Computed values

When a Ga atom (bonded to 4 O; 2.60 Å from the defect) at interstitial H (charge -1; as a hydroxyl; nearest metals In at 2.6 Å, Ga at 2.6 Å, Ga at 3.1 Å, In at 3.3 Å and Ga at 3.4 Å) in low-density a-InGaZnO4 (ρ = 5.53 g/cm³) is calculated with r2SCAN (remark: not checked against measurements; a learned potential made the glass; metals trap two of the electrons, and in HSE06 such forms are almost never as stable as charge +1; without the cell's charged background, about 0.2 eV higher per unit of positive charge; with the core hole its sign may differ), the initial-state Ga 1s core-level binding energy shift relative to the Ga average in the defect-free film is 0.68 eV and the initial-state Ga 1s core-level shift (CLS) from the same atom's binding energy in the pristine structure is 0.23 eV.